DFT-r2SCAN predicts that In<sub>2</sub>Cu<sub>3</sub>La [Cmmm, orthorhombic] has a N_5d(E<sub>F</sub>) of La in states/(eV·La atom) of 0.78, a N_4f(E<sub>F</sub>) of La in states/(eV·La atom) of 0.093, a N_3d(E<sub>F</sub>) of Cu in states/(eV·Cu atom) of 0.10, a N_5s(E<sub>F</sub>) of In in states/(eV·In atom) of 0.032 and a N_5p(E<sub>F</sub>) of In in states/(eV·In atom) of 0.47.
DFT-r2SCAN predicts that Fe5Pt [P4/mmm] has a N_3d(E<sub>F</sub>) of Fe in states/(eV·Fe atom) of 0.50 and a N_5d(E<sub>F</sub>) of Pt in states/(eV·Pt atom) of 0.22.
DFT-r2SCAN gives V<sub>2</sub>NiSe<sub>4</sub> [C2/m, monoclinic] a N_3d(E<sub>F</sub>) of Ni in states/(eV·Ni atom) of 0.099, a N_3d(E<sub>F</sub>) of V in states/(eV·V atom) of 0.15 and a N_4p(E<sub>F</sub>) of Se in states/(eV·Se atom) of 0.035.
DFT-r2SCAN gives CuCo<sub>8</sub>Zr<sub>3</sub> [R3m, rhombohedral] a N_4d(E<sub>F</sub>) of Zr in states/(eV·Zr atom) of 0.62, a N_3d(E<sub>F</sub>) of Co in states/(eV·Co atom) of 1.05 and a N_3d(E<sub>F</sub>) of Cu in states/(eV·Cu atom) of 0.13.
DFT-r2SCAN predicts that IrRh<sub>2</sub>Ni<sub>4</sub>Co [P2/m, monoclinic] has a N_3d(E<sub>F</sub>) of Co in states/(eV·Co atom) of 1.03, a N_3d(E<sub>F</sub>) of Ni in states/(eV·Ni atom) of 0.91, a N_4d(E<sub>F</sub>) of Rh in states/(eV·Rh atom) of 0.75 and a N_5d(E<sub>F</sub>) of Ir in states/(eV·Ir atom) of 0.90.
DFT-r2SCAN gives ZnCuIr [P3m1, trigonal] a N_5d(E<sub>F</sub>) of Ir in states/(eV·Ir atom) of 1.18, a N_3d(E<sub>F</sub>) of Cu in states/(eV·Cu atom) of 0.14 and a N_3d(E<sub>F</sub>) of Zn in states/(eV·Zn atom) of 0.014.
DFT-r2SCAN predicts that eta-Zn<sub>2</sub>Mg [P6<sub>3</sub>/mmc, hexagonal] has a N_3d(E<sub>F</sub>) of Zn in states/(eV·Zn atom) of 0.005.
r²SCAN+rVV10 gives Y<sub>3</sub>CaSr<sub>3</sub>Te<sub>8</sub> [R-3m, rhombohedral] a N_4d(E<sub>F</sub>) of Sr in states/(eV·Sr atom) of 0.31, a N_3d(E<sub>F</sub>) of Ca in states/(eV·Ca atom) of 0.066, a N_4d(E<sub>F</sub>) of Y in states/(eV·Y atom) of 0.70, a N_5s(E<sub>F</sub>) of Te in states/(eV·Te atom) of 0.001 and a N_5p(E<sub>F</sub>) of Te in states/(eV·Te atom) of 0.028.